DFT results

r2SCAN+rVV10 gives an ordered GaAs0.25P0.75(311) slab (P-43m) a surface energy of 1.21 J/m².
r²SCAN gives the (010) surface of Cs3SnTe3 (C2/c) a surface energy of 0.17 J/m².
r2SCAN+rVV10 gives the (111) surface of Zr4Ni4Ge3Si (P-43m) (no spin) a surface energy of 2.34 J/m².
r²SCAN gives an AgNiLa4(311) slab (F-43m) (nonmagnetic calculation) a surface energy of 0.85 J/m².
r²SCAN predicts that the (101) surface of Mg4Cd3Se2S5 (I-4m2) has a surface energy of 0.60 J/m².
GGA-PBEsol predicts that an Al4GaTi2Si(110) slab (Cmmm) has a surface energy of 1.58 J/m².
r2SCAN+rVV10 gives the (11-1) surface of Ag2In2Te3S (C2) a surface energy of 0.41 J/m².
r2SCAN+rVV10 gives a Mo4SiSe8(100) slab (F-43m) a surface energy of 0.58 J/m².
r²SCAN gives a Pt2NiHf3(001) slab (Pnma) (nonmagnetic calculation) a surface energy of 1.86 J/m².
r2SCAN+rVV10 predicts that a Ba5K2F12(0001) slab (R-3m) has a surface energy of 0.23 J/m².
r2SCAN+rVV10 predicts that a monoclinic MnSb2S4(20-3) slab (remark: may be polar) has a surface energy of 0.42 J/m².
r²SCAN gives a CdGeO3 ilmenite(11-23) slab a surface energy of 0.97 J/m².